harmonic transition-state theory on optB88-vdW//rev-vdW-DF2 run on scission of a ring bond in cyclo[CCCHCHCH]*, yielding CCHCHCHC*, on Ru(10-11) (remark: the same calculation in rev-vdW-DF2 missed its lab check on barriers; no saddle, as the path falls straight to the products) finished: base-10 logarithm of the forward reaction rate constant in s⁻¹ at 200 °C = 6.9, base-10 logarithm of the forward reaction rate constant in s⁻¹ at 300 °C = 8.2, base-10 logarithm of the forward reaction rate constant in s⁻¹ at 400 °C = 9.1, 300 °C reverse rate constant, log10(k/s⁻¹) = -0.2
harmonic transition-state theory on optB88-vdW//rev-vdW-DF2 run on surface step Si3H8* + F* ⟶ SiH3SiH2SiH2* + HF* on tetragonal MoSi2(112) terminated by Si (remark: the same calculation in rev-vdW-DF2 missed its lab check on barriers) finished: log10 k_fwd (s⁻¹ per site, unit coverages) at 200 °C = -8.9, log10 k_fwd (s⁻¹ per site, unit coverages) at 300 °C = -5.3, log10 k_fwd (s⁻¹ per site, unit coverages) at 400 °C = -2.7, common logarithm of the rate constant of the back reaction in s⁻¹ per site, at 300 °C and unit coverages = 2.4